Within GGA-PBEsol, CaLaCu2As2 [P-3m1, no. 164] is found to have a stiffness matrix element C33 of 104.0 GPa, a stiffness matrix element C44 of 45.75 GPa, a VRH Poisson's ratio of 0.239, a polycrystalline P-wave velocity of 4.859 km/s, an aggregate shear-wave velocity VS of 2.844 km/s and a ΘD (elastic) of 345.6 K. Within GGA-PBEsol, K3Ag3Sb2 [R-3m] is found to have a stiffness matrix element C33 of 41.11 GPa, a stiffness matrix element C44 of 11.90 GPa and a polycrystalline P-wave velocity of 2.789 km/s. Zr3C2 [P-3m1, no. 164] was studied in vdW-DF3-opt2, where its stiffness matrix element C33 equals 237.9 GPa, its stiffness matrix element C44 equals 29.86 GPa, its VRH Poisson's ratio equals 0.317, its polycrystalline P-wave velocity equals 6.007 km/s, its aggregate shear-wave velocity VS equals 3.112 km/s and its ΘD (elastic) equals 416.3 K. RaAl2Br6 [R3, no. 146] was studied in HSE06+D3(BJ), where its stiffness matrix element C33 equals 20.69 GPa, its stiffness matrix element C44 equals 4.34 GPa and its VRH Poisson's ratio equals 0.358. Within GGA-PBEsol, WMoTiC3 [P-6, no. 174] is found to have a stiffness matrix element C33 of 809.0 GPa, a stiffness matrix element C44 of 160.3 GPa, a VRH Poisson's ratio of 0.264, a polycrystalline P-wave velocity of 7.568 km/s, an aggregate shear-wave velocity VS of 4.285 km/s and a ΘD (elastic) of 652.3 K. Zr2Zn2GaAl [P-6m2, no. 187] was studied in HSE, where its stiffness matrix element C33 equals 173.2 GPa, its stiffness matrix element C44 equals 103.3 GPa, its VRH Poisson's ratio equals 0.205, its polycrystalline P-wave velocity equals 5.899 km/s, its aggregate shear-wave velocity VS equals 3.593 km/s and its ΘD (elastic) equals 456.0 K. BaPBiO6 [P312, no. 149] was studied in HSE, where its stiffness matrix element C33 equals 130.8 GPa, its stiffness matrix element C44 equals 35.02 GPa, its VRH Poisson's ratio equals 0.315, its polycrystalline P-wave velocity equals 5.260 km/s, its aggregate shear-wave velocity VS equals 2.736 km/s and its ΘD (elastic) equals 374.1 K. Within GGA-PBEsol, BiAlF6 [R-3] is found to have a stiffness matrix element C33 of 58.86 GPa, a stiffness matrix element C44 of 37.02 GPa, a VRH Poisson's ratio of -0.024, a polycrystalline P-wave velocity of 2.929 km/s, an aggregate shear-wave velocity VS of 2.095 km/s and a ΘD (elastic) of 276.0 K. Within HSEsol, YScGa [P4/nmm, no. 129] is found to have a stiffness matrix element C33 of 149.6 GPa, a stiffness matrix element C44 of 46.49 GPa, a VRH Poisson's ratio of 0.248, a polycrystalline P-wave velocity of 5.129 km/s, an aggregate shear-wave velocity VS of 2.970 km/s and a ΘD (elastic) of 342.3 K. CsNa2I3 [P-3m1, no. 164] was studied in PBEsol0, where its stiffness matrix element C33 equals 25.43 GPa, its stiffness matrix element C44 equals 10.80 GPa, its VRH Poisson's ratio equals 0.286, its polycrystalline P-wave velocity equals 2.461 km/s, its aggregate shear-wave velocity VS equals 1.347 km/s and its ΘD (elastic) equals 131.6 K. Nb2Ru [P-3m1, no. 164] was studied in HISS, where its stiffness matrix element C33 equals 369.8 GPa, its stiffness matrix element C44 equals 143.4 GPa, its VRH Poisson's ratio equals 0.302, its polycrystalline P-wave velocity equals 6.371 km/s, its aggregate shear-wave velocity VS equals 3.390 km/s and its ΘD (elastic) equals 447.0 K. AgCuGa2O4 [P-6m2] was studied in GGA-PBEsol, where its stiffness matrix element C33 equals 465.0 GPa, its stiffness matrix element C44 equals 20.92 GPa and its VRH Poisson's ratio equals 0.349. Within GGA-PBEsol, Mo4V2C3 [P31m, no. 157] is found to have a stiffness matrix element C33 of 478.6 GPa, a stiffness matrix element C44 of 129.4 GPa, a VRH Poisson's ratio of 0.259, a polycrystalline P-wave velocity of 7.628 km/s, an aggregate shear-wave velocity VS of 4.352 km/s and a ΘD (elastic) of 633.9 K. Zr2NiAl8 [P4/mmm, no. 123] was studied in HSE, where its stiffness matrix element C33 equals 197.1 GPa, its stiffness matrix element C44 equals 62.56 GPa, its VRH Poisson's ratio equals 0.248, its polycrystalline P-wave velocity equals 6.999 km/s, its aggregate shear-wave velocity VS equals 4.053 km/s and its ΘD (elastic) equals 526.8 K. SrAuAl3 [I4mm, no. 107] was studied in GGA-PBEsol, where its stiffness matrix element C33 equals 117.6 GPa, its stiffness matrix element C44 equals 47.37 GPa, its isotropically averaged Drude plasma energy equals 5.365 eV, its ħω_p,ab equals 5.400 eV, its orientationally averaged ρλ figure of merit equals 13.58 10⁻¹⁶ Ω m² and its ρλ figure of merit for basal-plane transport equals 12.91 10⁻¹⁶ Ω m². RhB [P6_3/mmc, no. 194] was studied in r²SCAN, where its stiffness matrix element C33 equals 324.4 GPa, its stiffness matrix element C44 equals 162.3 GPa, its VRH Poisson's ratio equals 0.328, its polycrystalline P-wave velocity equals 6.916 km/s, its aggregate shear-wave velocity VS equals 3.497 km/s and its ΘD (elastic) equals 539.5 K. Within rVV10, Pt3S2Se2Te2 [P3m1, no. 156] is found to have a stiffness matrix element C33 of 44.98 GPa, a stiffness matrix element C44 of 25.60 GPa and a VRH Poisson's ratio of 0.277. Within GGA-PBEsol, CdBi2HfO6 [R3, no. 146] is found to have a stiffness matrix element C33 of 108.2 GPa, a stiffness matrix element C44 of 29.63 GPa, a VRH Poisson's ratio of 0.374, a polycrystalline P-wave velocity of 3.824 km/s, an aggregate shear-wave velocity VS of 1.714 km/s and a ΘD (elastic) of 236.2 K. ScCoFeGe2 [I-4m2, no. 119] was studied in DFT-LDA, where its stiffness matrix element C33 equals 263.5 GPa, its stiffness matrix element C44 equals 72.00 GPa, its VRH Poisson's ratio equals 0.304, its polycrystalline P-wave velocity equals 5.964 km/s, its aggregate shear-wave velocity VS equals 3.165 km/s and its ΘD (elastic) equals 437.3 K. Ti3MoAl2 [P4/mmm, no. 123] was studied in GGA-PBEsol, where its stiffness matrix element C33 equals 178.0 GPa, its stiffness matrix element C44 equals 64.03 GPa, its isotropically averaged Drude plasma energy equals 2.640 eV, its ħω_p,ab equals 2.812 eV, its free-carrier plasma energy in the c direction equals 2.256 eV and its orientationally averaged ρλ figure of merit equals 19.89 10⁻¹⁶ Ω m². Ba2In [I4/mcm, no. 140] was studied in HSE, where its stiffness matrix element C33 equals 32.67 GPa, its stiffness matrix element C44 equals 8.11 GPa, its VRH Poisson's ratio equals 0.276, its polycrystalline P-wave velocity equals 2.536 km/s, its aggregate shear-wave velocity VS equals 1.411 km/s and its ΘD (elastic) equals 127.4 K. Within HSE, TaCo2B2 [I4/mmm, no. 139] is found to have a stiffness matrix element C33 of 587.9 GPa, a stiffness matrix element C44 of 236.4 GPa, a VRH Poisson's ratio of 0.226, a polycrystalline P-wave velocity of 7.348 km/s, an aggregate shear-wave velocity VS of 4.370 km/s and a ΘD (elastic) of 682.8 K. CsNa2CuO2 [I4/mmm, no. 139] was studied in GAM, where its stiffness matrix element C33 equals 51.98 GPa, its stiffness matrix element C44 equals 3.65 GPa and its VRH Poisson's ratio equals 0.371. Within GGA-PBEsol, HfPt2O6 [P-31m, no. 162] is found to have a stiffness matrix element C33 of 217.8 GPa, a stiffness matrix element C44 of 140.2 GPa, a VRH Poisson's ratio of 0.317, a polycrystalline P-wave velocity of 5.704 km/s, an aggregate shear-wave velocity VS of 2.951 km/s and a ΘD (elastic) of 439.2 K. Within HSE, InAl3P3Bi [P3m1, no. 156] is found to have a stiffness matrix element C33 of 147.4 GPa, a stiffness matrix element C44 of 30.12 GPa, a VRH Poisson's ratio of 0.273, a polycrystalline P-wave velocity of 5.319 km/s, an aggregate shear-wave velocity VS of 2.974 km/s and a ΘD (elastic) of 340.3 K. ordered CdS0.75Te0.25 [P-4m2, no. 115] was studied in GGA-PBEsol, where its stiffness matrix element C33 equals 64.63 GPa, its stiffness matrix element C44 equals 21.76 GPa, its VRH Poisson's ratio equals 0.368, its polycrystalline P-wave velocity equals 3.837 km/s, its aggregate shear-wave velocity VS equals 1.756 km/s and its ΘD (elastic) equals 196.7 K. NaBTiO4 [I-4] was studied in GGA-PBEsol, where its stiffness matrix element C33 equals 108.2 GPa, its stiffness matrix element C44 equals 26.50 GPa, its VRH Poisson's ratio equals 0.265, its polycrystalline P-wave velocity equals 6.214 km/s, its aggregate shear-wave velocity VS equals 3.512 km/s and its ΘD (elastic) equals 498.4 K. Within HSE, Ti2WB6 [R-3m, no. 166] is found to have a stiffness matrix element C33 of 509.3 GPa, a stiffness matrix element C44 of 260.9 GPa, a VRH Poisson's ratio of 0.168, a polycrystalline P-wave velocity of 9.280 km/s, an aggregate shear-wave velocity VS of 5.861 km/s and a ΘD (elastic) of 943.9 K. Within GGA-PBEsol, MgSc2HfO6 [R-3, no. 148] is found to have a stiffness matrix element C33 of 142.1 GPa, a stiffness matrix element C44 of 42.70 GPa, a VRH Poisson's ratio of 0.253, a polycrystalline P-wave velocity of 6.395 km/s, an aggregate shear-wave velocity VS of 3.675 km/s and a ΘD (elastic) of 530.5 K. Within GGA-PBEsol, SrCuAg [P-6m2] is found to have a stiffness matrix element C33 of 49.97 GPa, a stiffness matrix element C44 of 24.52 GPa, an isotropically averaged Drude plasma energy of 5.188 eV, a ħω_p,ab of 5.607 eV, a free-carrier plasma energy in the c direction of 4.226 eV and an orientationally averaged ρλ figure of merit of 15.28 10⁻¹⁶ Ω m². Within GGA-PBEsol, RbBiSeTe [R3m, no. 160] is found to have a stiffness matrix element C33 of 49.36 GPa, a stiffness matrix element C44 of 19.96 GPa, a VRH Poisson's ratio of 0.267, a polycrystalline P-wave velocity of 2.973 km/s, an aggregate shear-wave velocity VS of 1.676 km/s and a ΘD (elastic) of 170.6 K. Zr3S5Te [P3m1, no. 156] was studied in rVV10, where its stiffness matrix element C33 equals 42.83 GPa, its stiffness matrix element C44 equals 9.57 GPa and its VRH Poisson's ratio equals 0.251.